First-principles data

According to rev-vdW-DF2, the band of the O-H stretch of weakly hydrogen-bonded OH bonded to two Al (one mode per cell) at the reacting site before the step O-MoCl4* + H2O → O-MoCl3(OH)* + HCl (earlier: MoCl5 binds at O-H and loses Cl as HCl) on OH-terminated α-Al₂O₃(0001) with 15.3 bridging OH nm⁻² (in-plane cell area of 1.4 nm²) (remark: such values missed their lab check in r2SCAN+rVV10) has a harmonic normal-mode frequency of 3586 1/cm. According to rev-vdW-DF2, the band of the bend of OH bonded to Si (mixed with the Si-O stretch of OH bonded to Si; motion of the slab's own bonds; 4 modes per cell) at the reacting site after the step O-SiMe3* + SiCl4 → O-SiCl3* + SiMe3Cl (earlier: SiMe3(NMe2) binds at O-H and loses NMe2 as HNMe2) on (101)-oriented alpha-cristobalite SiO₂ with 4.9 Q3 Si-OH surface sites per nm² (in-plane cell area of 1.6 nm²) (remark: such values missed their lab check in r2SCAN+rVV10; the product may have lower forms) has a harmonic vibrational frequency (intensity-weighted average) of 864 1/cm.